DFT results

CaYSi2 in Amm2 | HSEsol | calculated band-gap energy: 0.00 eV